Calculated properties

DFT-PBEsol run on Hf2PdSi2(100) slab (space group #71), 3.8 Å film finished: surface energy σ = 2.32 J/m^2
DFT-r2SCAN run on Sc2ZnGa(110) slab (space group #225), 7.0 Å film finished: surface energy σ = 1.39 J/m^2
DFT-PBEsol run on okayamalite (Ca2B2SiO7), (100) surface, 7.1 Å film finished: surface energy σ = 0.89 J/m^2
DFT-HSE06 run on VRh3(311) slab (space group #221), 4.5 Å film (remark: doubtful: it includes the strain energy of another functional's geometry) finished: surface energy σ = 2.48 J/m^2
SevenNet-l3i5+D3(BJ) (machine-learned potential) run on Cd2Hg2ZnS5(100) slab (space group #119), 4.0 Å film finished: surface energy σ = 0.41 J/m^2
PET-OMat-S (machine-learned potential) run on MnFe3Co(110) slab (space group #44), 4.0 Å film finished: surface energy σ = 2.38 J/m^2
HSEsol run on W2MoCrN4(11-20) slab (space group #187), 4.2 Å film (remark: doubtful: it includes the strain energy of another functional's geometry) finished: surface energy σ = 2.63 J/m^2
PET-MAD-S 1.6 (machine-learned potential) run on Cs2SiH6(11-20) slab (space group #164), 11.5 Å film finished: surface energy σ = 0.32 J/m^2
DFT-PBEsol run on ZnTa2O6(100) slab (space group #44), 11.3 Å film finished: surface energy σ = 1.03 J/m^2
EAM (force field) run on Zr3Fe (space group P4/mmm), (110) surface, 9.0 Å film finished: surface energy σ = 1.78 J/m^2
DFT-r2SCAN run on Mg4Rh2Ag3 (space group P-3m1), (10-10) surface, 11.5 Å film finished: surface energy σ = 1.48 J/m^2
DFT (LDA) run on ordered PbS0.5Se0.5(101) slab (space group #129), 12.3 Å film (remark: doubtful: it includes the strain energy of another functional's geometry) finished: surface energy σ = 0.51 J/m^2
SOGGA run on SrTcO3(100) slab (space group #12), 12.2 Å film (remark: doubtful: it includes the strain energy of another functional's geometry) finished: surface energy σ = 0.46 J/m^2
DFT-HSE06 run on Pd5Au2Sb(100) slab (space group #139), 4.1 Å film (remark: doubtful: it includes the strain energy of another functional's geometry) finished: surface energy σ = 1.22 J/m^2
HSE12 run on Sc3Te4(110) slab (space group #12), 3.9 Å film (remark: doubtful: it includes the strain energy of another functional's geometry) finished: surface energy σ = 0.49 J/m^2
DFT-PBEsol run on YbCuSb2 (space group P4/nmm), (100) surface, 12.9 Å film finished: surface energy σ = 0.90 J/m^2
N12 run on SrScPt2Ga2(11-20) slab (space group #164), 8.8 Å film (remark: doubtful: it includes the strain energy of another functional's geometry) finished: surface energy σ = 1.22 J/m^2
DFT (LDA) run on Na5BrI4 (space group I4/mmm), (100) surface, 9.0 Å film (remark: doubtful: it includes the strain energy of another functional's geometry) finished: surface energy σ = 0.30 J/m^2
DFT-r2SCAN run on KICl2(001) slab (space group #15), 13.0 Å film finished: surface energy σ = 0.08 J/m^2
DFT (LDA) run on Ti4Co (space group I4/m), (100) surface, 10.5 Å film (remark: doubtful: it includes the strain energy of another functional's geometry) finished: surface energy σ = 2.31 J/m^2
PET-OMat-S (machine-learned potential) run on ThPtAl (space group P-62m), (10-10) surface, 18.7 Å film finished: surface energy σ = 1.32 J/m^2
DFT-PBEsol run on RbTl2F7(100) slab (space group #65), 3.4 Å film finished: surface energy σ = 0.38 J/m^2
DFT-PBEsol run on In3GaP2Sb2(11-20) slab (space group #160), 4.3 Å film finished: surface energy σ = 0.44 J/m^2
DFT-PBEsol run on SrCa2Au3(101) slab (space group #123), 13.8 Å film finished: surface energy σ = 0.89 J/m^2
PET-MAD-S 1.6 (machine-learned potential) run on InSn3(100) slab (space group #139), 9.3 Å film finished: surface energy σ = 0.33 J/m^2
DFT-HSE06 run on PdAg2GaF6(110) slab (space group #2), 12.9 Å film (remark: doubtful: it includes the strain energy of another functional's geometry) finished: surface energy σ = 0.02 J/m^2
BLYP run on LaAu2GaSi (space group P4/nmm), (100) surface, 10.8 Å film (remark: doubtful: it includes the strain energy of another functional's geometry) finished: surface energy σ = 0.74 J/m^2
DFT (LDA) run on Cu2GeS2Te(100) slab (space group #44), 7.8 Å film (remark: doubtful: it includes the strain energy of another functional's geometry) finished: surface energy σ = 0.62 J/m^2
PET-OMat-S (machine-learned potential) run on Co4PdNi(110) slab (space group #38), 5.4 Å film finished: surface energy σ = 2.25 J/m^2
vdW-DF2 run on Cu2O(101) slab (space group #96), 7.0 Å film (remark: doubtful: it includes the strain energy of another functional's geometry) finished: surface energy σ = 0.43 J/m^2
DFT-r2SCAN run on TiNb3C2P2 (space group P3m1), (11-20) surface, 6.5 Å film finished: surface energy σ = 2.59 J/m^2
WC run on BiAlO3(001) slab (space group #54), 14.7 Å film (remark: doubtful: it includes the strain energy of another functional's geometry) finished: surface energy σ = 1.54 J/m^2